| compound | space group | system | method | remark | γ_surf [J/m^2] |
|---|---|---|---|---|---|
| La2HgO2S2 | P4_2/nmc | (114) face | r2SCAN meta-GGA | - | 0.73 |
| Ca4Ti4O11 | P1 | (-111) face | r2SCAN meta-GGA | - | 1.15 |
| Cu2CdGeSe2S2 | Pmn2_1 | (120) face | r2SCAN meta-GGA | - | 0.26 |
| Mg7SnSb8F40 | P1 | (1-11) face | r2SCAN meta-GGA | - | 0.38 |
| Sr2MgWO6 | P2_1/c | (10-1) face | r2SCAN meta-GGA | - | 1.34 |
| FeAlO4 | P2_1/c | (20-1) face | r2SCAN meta-GGA | perhaps lowered by a distortion | 1.83 |
| Ni3B | Pnma | (001) face, no spin | DFT-LDA | - | 2.89 |
| Os2B3 | P6_3/mmc | (10-12) face | r2SCAN meta-GGA | - | 2.92 |
| MgZr2N3 | C2/m | (131) face | r2SCAN meta-GGA | - | 1.35 |
| SrCu7O12 | Im-3 | (100) surface | r2SCAN meta-GGA | - | 1.11 |
| Hf2Ni3Si | P6_3/mmc | (10-12) face, no spin | r2SCAN meta-GGA | - | 2.27 |
| LaZnGa | P6_3/mmc | (10-12) face | r2SCAN meta-GGA | - | 0.84 |
| La3HgO2 | Immm | (010) face | r2SCAN meta-GGA | - | 0.68 |
| AgSi26C27 | F-43m | (110) face | r2SCAN meta-GGA | - | 2.94 |
| La2N | R-3m | (10-17) face | r2SCAN meta-GGA | - | 0.70 |
| β-Nb2C | - | (21-31) face | r2SCAN meta-GGA | - | 2.99 |
| Mg5Au4Ge | P4/mmm | (001) surface | r2SCAN meta-GGA | - | 0.81 |
| BeGeAsP | Cc | (10-1) face | r2SCAN meta-GGA | may be polar | 1.15 |
| Zr3ZnGa3 | Cmcm | (114) surface | r2SCAN meta-GGA | - | 1.60 |
| Cu2GeTeS2 | Imm2 | (011) face | r2SCAN meta-GGA | - | 0.36 |
| Fe7Al12 | P-1 | (101) face | r2SCAN meta-GGA | - | 1.79 |
| Y4SnN3 | P6_3/mmc | (21-30) face | r²SCAN+rVV10 | perhaps lowered by a distortion | 1.63 |
| Co2RuSn | Fm-3m | (331) surface | r2SCAN meta-GGA | - | 1.55 |
| Sr2Zn2As3 | C2/m | (40-3) face | r2SCAN meta-GGA | - | 0.69 |